Calculated properties

According to r²SCAN, an O atom (bonded to 3 Ga; 2.56 Å from the defect) at an O vacancy holding one H (charge +1; as H on metal; the missing O was bonded to 2 Ga and 1 Zn; nearest metals Zn at 1.6 Å, Ga at 1.7 Å, Ga at 3.1 Å, Ga at 3.1 Å and Ga at 3.3 Å) in amorphous InGaZnO_x (In/Ga/Zn molar ratio 1/4/1) (remark: such values missed their lab check; a learned potential made the glass) has a nuclear quadrupole coupling constant C_Q of ¹⁷O of 5.45 MHz and an asymmetry parameter η of the electric field gradient tensor of 0.38.
At the LAK on r2SCAN geometries level, an O atom (bonded to 2 In and 1 Zn; 1.67 Å from the defect) at interstitial H (charge -1; as a hydroxyl; nearest metals Zn at 2.5 Å, Zn at 2.6 Å, In at 2.7 Å, In at 2.8 Å and In at 2.9 Å) in amorphous In-Zn oxide (In:Zn = 2:1) (remark: such values missed their lab check; a learned potential made the glass; metals trap two of the electrons, and in HSE06 such forms are almost never as stable as charge +1; includes a lasting rearrangement of the glass) shows a nuclear quadrupole coupling constant C_Q of ¹⁷O of 3.78 MHz.
At the LAK on r2SCAN geometries level, an O atom (bonded to 1 In and 3 Zn; 3.06 Å from the defect) at an O vacancy with one H 4.2 Å away (charge -1; as H on metal; the missing O was bonded to 4 Zn; the metals nearest to the vacant site are Zn at 1.5 Å, Zn at 1.7 Å, In at 2.1 Å, Zn at 2.7 Å and Zn at 3.3 Å) in amorphous InGaZnO_x (In/Ga/Zn molar ratio 1/1/4) (remark: such values missed their lab check; a learned potential made the glass; it may ionize in a larger cell; metals trap two of the electrons, and in HSE06 such forms are almost never as stable as charge +1) shows a nuclear quadrupole coupling constant C_Q of ¹⁷O of 2.72 MHz.
At the r²SCAN level, an O atom (bonded to 2 Ga and 1 Zn; 2.74 Å from the defect) at an O vacancy holding two H (charge 0; as two H on metals; the missing O was bonded to 3 Ga; nearest metals Ga at 1.7 Å, Ga at 1.9 Å, Ga at 2.0 Å, Ga at 3.2 Å and Zn at 3.2 Å) in amorphous Ga-Zn mixed oxide with a molar Ga-to-Zn ratio of 5:1 (remark: such values missed their lab check; a learned potential made the glass; includes a lasting rearrangement of the glass) shows a nuclear quadrupole coupling constant C_Q of ¹⁷O of 6.58 MHz and an asymmetry parameter η of the electric field gradient tensor of 0.39.
According to HSE06 on r2SCAN geometries, an O atom (bonded to 1 Ga and 2 Zn; 2.62 Å from the defect) at interstitial H (charge -1; as H on metal; nearest metals Zn at 1.7 Å, Zn at 1.7 Å, Zn at 2.8 Å, Zn at 3.1 Å and Ga at 3.2 Å) in amorphous Ga-Zn mixed oxide with a molar Ga-to-Zn ratio of 1:1 (remark: such values missed their lab check; a learned potential made the glass; usually not the lowest form at this charge; the sign means little, as η is near 1) has a nuclear quadrupole coupling constant C_Q of ¹⁷O of 4.72 MHz.
According to r²SCAN, an O atom (bonded to 4 Ga; 3.22 Å from the defect) at interstitial H (charge -1; as a hydroxyl; nearest metals Ga at 2.6 Å, In at 2.7 Å, Ga at 2.8 Å, Ga at 3.1 Å and Ga at 3.2 Å) in amorphous In-Ga oxide (In:Ga = 1:5) (remark: such values missed their lab check; a learned potential made the glass; metals trap two of the electrons, and in HSE06 such forms are almost never as stable as charge +1; includes a lasting rearrangement of the glass) has a nuclear quadrupole coupling constant C_Q of ¹⁷O of 3.31 MHz and an asymmetry parameter η of the electric field gradient tensor of 0.84.
According to r²SCAN, an O atom (bonded to 2 Ga and 1 Zn; 2.76 Å from the defect) at an O vacancy (charge 0; the missing O was bonded to 3 Ga; nearest metals Ga at 1.4 Å, Ga at 2.2 Å, Ga at 2.8 Å, Zn at 3.3 Å and Ga at 3.3 Å) in amorphous Ga-Zn mixed oxide with a molar Ga-to-Zn ratio of 2:1 (remark: such values missed their lab check; a learned potential made the glass) has a nuclear quadrupole coupling constant C_Q of ¹⁷O of 6.22 MHz and an asymmetry parameter η of the electric field gradient tensor of 0.48.
At the r²SCAN level, an O atom (bonded to 3 In and 1 Zn; 3.69 Å from the defect) at interstitial H (charge -1; as a hydroxyl; nearest metals Zn at 2.5 Å, In at 2.6 Å, In at 2.8 Å, Zn at 2.8 Å and In at 3.5 Å) in amorphous In-Zn mixed oxide with a molar In-to-Zn ratio of 1:1 (remark: such values missed their lab check; a learned potential made the glass; it may ionize in a larger cell; metals trap two of the electrons, and in HSE06 such forms are almost never as stable as charge +1; includes a lasting rearrangement of the glass) shows a nuclear quadrupole coupling constant C_Q of ¹⁷O of 2.90 MHz and an asymmetry parameter η of the electric field gradient tensor of 0.89.
At the LAK on r2SCAN geometries level, an O atom (bonded to 1 In, 1 Ga and 2 Zn; to 1 Ga and 2 Zn without the defect; 3.29 Å from the defect) at interstitial H (charge +1; as a hydroxyl; nearest metals Ga at 2.2 Å, Zn at 2.3 Å, Zn at 2.3 Å, Zn at 2.7 Å and Zn at 2.8 Å) in amorphous In-Ga-Zn oxide (In:Ga:Zn = 1:3:6) (remark: such values missed their lab check; a learned potential made the glass; includes a lasting rearrangement of the glass) shows a nuclear quadrupole coupling constant C_Q of ¹⁷O of -2.00 MHz.
According to LAK on r2SCAN geometries, an O atom (of a hydroxyl; neighbours Ga at 1.88 Å (which has 4 O), Ga at 1.96 Å (6 O); H at 0.978 Å; 0.98 Å from the defect) at interstitial H (charge +1; as a hydroxyl; nearest metals Ga at 2.4 Å, Ga at 2.5 Å, Ga at 2.5 Å, Ga at 2.6 Å and Ga at 3.0 Å) in amorphous Ga2O3 (remark: such values missed their lab check; a learned potential made the glass; the sign means little, as η is near 1) has a nuclear quadrupole coupling constant C_Q of ¹⁷O of 6.27 MHz and an asymmetry parameter η of the electric field gradient tensor of 0.91.
According to HSE06 on r2SCAN geometries, an O atom (bonded to 2 In and 1 Ga; 3.95 Å from the defect) at an O vacancy (charge 0; the missing O was bonded to 3 In; nearest metals In at 1.6 Å, In at 1.8 Å, In at 2.3 Å, Ga at 3.6 Å and In at 3.8 Å) in amorphous In-Ga mixed oxide with a molar In-to-Ga ratio of 3:1 (remark: such values missed their lab check; a learned potential made the glass) has a nuclear quadrupole coupling constant C_Q of ¹⁷O of 5.93 MHz.
At the HSE06 on r2SCAN geometries level, an O atom (bonded to 2 In, 1 Ga and 1 Zn; 3.93 Å from the defect) at an O vacancy holding one H (charge +1; as H on metal; the missing O was bonded to 1 In, 1 Ga and 2 Zn; nearest metals In at 2.0 Å, Zn at 2.1 Å, Zn at 2.3 Å, Ga at 2.5 Å and In at 3.6 Å) in amorphous InGaZnO_x (In/Ga/Zn molar ratio 3/2/1) (remark: such values missed their lab check; a learned potential made the glass; includes a lasting rearrangement of the glass) shows a nuclear quadrupole coupling constant C_Q of ¹⁷O of -2.90 MHz.
At the LAK on r2SCAN geometries level, an O atom (bonded to 2 Ga and 1 Zn; 3.51 Å from the defect) at an O vacancy (charge 0; the missing O was bonded to 1 Ga and 3 Zn; nearest metals Zn at 1.5 Å, Ga at 1.7 Å, Zn at 2.2 Å, Zn at 2.2 Å and Zn at 3.3 Å) in amorphous Ga-Zn mixed oxide with a molar Ga-to-Zn ratio of 1:2 (remark: such values missed their lab check; a learned potential made the glass) shows a nuclear quadrupole coupling constant C_Q of ¹⁷O of 5.17 MHz.
At the LAK on r2SCAN geometries level, an O atom (bonded to 1 In, 1 Ga and 1 Zn; 3.76 Å from the defect) at interstitial H (charge +1; as a hydroxyl; nearest metals Ga at 2.4 Å, Zn at 2.6 Å, In at 3.0 Å, Ga at 3.1 Å and Zn at 3.3 Å) in amorphous InGaZnO_x (In/Ga/Zn molar ratio 1/3/2) (remark: such values missed their lab check; a learned potential made the glass) shows a nuclear quadrupole coupling constant C_Q of ¹⁷O of 5.49 MHz.
According to LAK on r2SCAN geometries, an O atom (bonded to 4 In; 3.50 Å from the defect) at an O vacancy holding two H (charge +2; as one H on metal and a hydroxyl; the missing O was bonded to 2 In and 1 Zn; nearest metals Zn at 1.8 Å, In at 2.2 Å, In at 2.5 Å, In at 3.4 Å and In at 3.4 Å) in amorphous In-Zn mixed oxide with a molar In-to-Zn ratio of 5:1 (remark: such values missed their lab check; a learned potential made the glass) has a nuclear quadrupole coupling constant C_Q of ¹⁷O of 3.42 MHz.
According to r²SCAN, an O atom (bonded to 2 In and 2 Zn at 2.04 to 2.28 Å) in amorphous In-Zn mixed oxide with a molar In-to-Zn ratio of 1:2 (pristine, quenched model 5) (remark: such values missed their lab check; a learned potential made the glass) has a nuclear quadrupole coupling constant C_Q of ¹⁷O of -2.79 MHz and an asymmetry parameter η of the electric field gradient tensor of 0.64.